ScBeSi [P-6m2]; linear response in LDA; largest Stoner factor: 0.31
V$_{2}$Mo [P$\bar{3}$m1], no spin; DFT-r2SCAN; volume: 14 Å³ per atom
PbSnGe$_{2}$Te$_{4}$ [R3m], temperature: 600, bands: hse06, carriers: electrons, doping: 19; perturbation theory (r2SCAN); electronic permittivity, as AMSET was given it: 34.8
(001)-oriented Na$_{3}$C$_{6}$S surface [Immm], another cut; DFT-PBEsol; surface energy: 0.3 J/m²
ferroelectric NaNO$_{2}$; r2SCAN+rVV10; density: 2.27 g/cm³; energy above competing phases: 31 meV/atom; cohesive energy: 3.88 eV/atom; vs measured: density 2.157 g/cm³ (298 K)
ZrNF [P2$_{1}$/m]; DFT-r2SCAN; formation energy: -2.8 eV per atom
As3B3SeZn [R3m, #160]; DFT-r2SCAN; magnetic moment: 0.0 μB per atom
PbSn$_{2}$GeTe$_{4}$ [Cm], temperature: 600, doping: 19; DFT-r2SCAN; complexity factor with 10¹⁹ holes per cm³ at 600 K: 12.5; peak power factor with holes at 600 K for 10 fs: 72.3 μW/(cm K²); peak power factor with holes at 600 K for 10 fs along the best axis: 89.2 μW/(cm K²); ratio of the best axis's peak power factor with holes at 600 K to the worst axis's at that doping: 1.7
(311)-oriented LiInPb$_{2}$ surface [P4/mmm]; DFT-r2SCAN (remark: perhaps lowered by a distortion); surface energy: 0.4 J/m²
Ru$_{4}$AlSi$_{3}$ [P4/mmm]; DFT-r2SCAN; formation energy: -0.7 eV per atom
Cs$_{2}$K$_{2}$O [Cmcm], wavelength: 633, thickness: 10; DFT-r2SCAN; contrast of the reflectance between polarisations at 633 nm: 4 points; mean absorption of a small sphere in water from 400 to 700 nm: 26.7 μm² per μm³; mean absorption of a small sphere in water from 700 to 1350 nm: 27.7 μm² per μm³; mean ε2 of the transitions between bands from 800 to 2500 nm: 8.2
monoclinic AlNbO$_{4}$; DFT-HSE06; theoretical least direct gap: 5.37 eV
Ta$_{2}$MoO$_{6}$ [P4$_{2}$/mnm]; DFT-HSE06; theoretical least direct gap: 1.36 eV
LaCu2BS4 [P3121]; DFT-r2SCAN; density: 4.74 g/cm³; energy above competing phases: -20 meV/atom; cohesive energy: 4.81 eV/atom
Ni$_{3}$Ga$_{2}$Al [P6/mmm]; DFT-r2SCAN; formation energy: -0.4 eV per atom
CoRuSiP [Pmn21]; r2SCAN, with independent particles; film's extinction coefficient k at 193 nm: 2.49; film's refractive index n at 193 nm: 2.70